DFT results

crystal  symmetry  case  theory  remark  result
a-In–Ga–Zn–O with cation ratio In:Ga:Zn = 1:1:4  -  H atom (neighbours Zn at 1.74 Å (which has 3 O), Zn at 1.77 Å (3 O), Zn at 2.15 Å (3 O); nearest O at 2.95 and 3.02 Å) at an O vacancy holding one H (charge +1; as H on metal; the missing O was bonded to 4 Zn; nearest metals Zn at 2.0 Å, Zn at 2.0 Å, Zn at 2.0 Å, Zn at 3.0 Å and Zn at 3.4 Å)  r²SCAN  such values missed their lab check, which had only other elements; a learned potential made the glass  quadrupole coupling C_Q of ²H -0.037 MHz; field-gradient asymmetry η 0.56
low-density a-InGaZnO4 model with ρ = 5.53 g·cm⁻³  -  O atom (bonded to 3 In and 1 Zn; 3.10 Å from the defect) at an O vacancy (charge +2; the missing O was bonded to 1 In, 1 Ga and 2 Zn; nearest metals Ga at 2.4 Å, In at 2.5 Å, Zn at 2.5 Å, Zn at 2.8 Å and Ga at 3.2 Å)  LAK on r2SCAN geometries  such values missed their lab check; a learned potential made the glass  quadrupole coupling C_Q of ¹⁷O 2.03 MHz
amorphous In-Ga-Zn oxide (In:Ga:Zn = 2:2:1)  -  In atom (with a share of the trapped electrons; neighbours O at 2.21, 2.21 and 2.26 Å; nearest metal In at 3.15 Å; 3.88 Å from the defect) at interstitial H (charge -1; as a hydroxyl; nearest metals In at 2.6 Å, In at 2.6 Å, In at 2.8 Å, Zn at 3.1 Å and In at 3.2 Å)  r²SCAN  such values missed their lab check, which had only other elements; a learned potential made the glass; metals trap two of the electrons, and in HSE06 such forms are almost never as stable as charge +1; includes a lasting rearrangement of the glass; the sign means little, as η is near 1  quadrupole coupling C_Q of ¹¹⁵In -219 MHz; field-gradient asymmetry η 0.94
α-cristobalite SiO2(101) slab terminated by 4.9 single Si–OH groups per nm² of surface  -  etch step (*NH)SiF3 + H2O(g) → *NH2 + SiF3(OH)(g) (H2O breaking the last Si-N back bond), simulation box with 1.63 nm² in-plane area  RPBE//r2SCAN+rVV10  not checked against measurements; a better way to the gas may need less  desorption energy of the gaseous product 0.47 eV
outward hopping of H atoms at the IrAl(110) surface with Al/Ir termination  -  adsorbed hydrogen at 9.8 atoms per nm² (5 per cell), only the most loosely bound atom below the surface, moving from its most favorable site between 2.15 and 4.3 Å deep to the most favorable one at most 2.15 Å deep  BEEF-vdW on rescaled rev-vdW-DF2 geometries  not checked against measurements  overall barrier (without zero-point energy) 0.25 eV
van der Waals heterostructure of monolayer SnS2 on polar monolayer Ga2Se3 (α-In2Se3 structure)  -  1×1 SnS2 overlayer on the sixfold side of a 1×1 polar layer strained to match it, polarization directed away from the overlayer  HSE06 on r2SCAN+rVV10 geometries  not checked against measurements  valence band maximum relative to the vacuum above (at 0.24 of the way from Γ to M) -6.362 eV; share of the valence band maximum on layer 1 from the bottom 100 %; share of the valence band maximum on layer 2 from the bottom 0.00 %; conduction band minimum relative to the vacuum above (at M) -4.947 eV; share of the conduction band minimum on layer 1 from the bottom 5 %; share of the conduction band minimum on layer 2 from the bottom 95 %
clean Si(001)-2×1  -  gain peak (mostly the symmetric Si-H stretch of SiH2 bonded to C and Ge) in the infrared difference spectrum (after less before, reacting groups only, field normal to the surface, 20 cm-1 line width) of the step SiH3CH3(g) → SiH2CH3* + H* (at neighbouring atoms of two dimers in one row (bare Si and bare Ge)), 2.4 nm² cell  r2SCAN+rVV10  the product may have lower forms  harmonic wavenumber 2201 cm-1
titanium(III) nitride  Fm-3m, no. 225  hydrogen atoms randomly occupying nitrogen lattice sites, 12.0 defects per 100 lattice sites, i.e. 24% of the N sublattice  GGA-PBEsol  -  typical distance from H to the nearest H 2.94 Å; typical distance from H to the nearest N 2.93 Å; typical distance from H to the nearest Ti 2.07 Å; typical distance from N to the nearest N 2.96 Å; typical distance from N to the nearest Ti 2.04 Å; typical distance from Ti to the nearest Ti 2.88 Å
gaseous tris(dimethylamino)silane (SiH(NMe2)3)  -  Si atom (bonded to H and 3 N), isolated molecule  r2SCAN on r2SCAN+rVV10 geometries  -  Bader charge of Si (ground state) 2.98 e; Bader charge of Si (with the core hole, counting its charge) 2.78 e
Mg in place of one Ta atom 4.0 Å below the Al-terminated Al3Ta(110) surface  -  -  RPBE on rescaled rev-vdW-DF2 geometries  the same calculation in rev-vdW-DF2 missed its lab check on pure metals  substitution energy (Mg taken from solid Mg, Ta returned to solid Ta) 1.61 eV
Pca2₁ ZrO2 with Al on 12.5% and Ta on 12.5% of the cation sites  -  mechanically free, single Zr24Al4Ta4O64 SQS, monodomain, long axis as 1, polarization as 3, sign of P taken from the fluorite reference  r2SCAN+rVV10  not checked against measurements  piezoelectric constant e33 -1.84 C/m²; piezoelectric constant e31 -3.06 C/m²; piezoelectric constant e32 -2.10 C/m²; piezoelectric constant e15 -0.50 C/m²; piezoelectric constant e24 0.72 C/m²
elemental rhodium  Fm-3m, no. 225  free-standing wire, 0.64 nm across and running along [100],, 9-atom repeat unit  r²SCAN  magnetic here, unlike the bulk, perhaps spuriously; functionals differ widely on its moments  density of states at the Fermi level 1.59 states/(eV atom)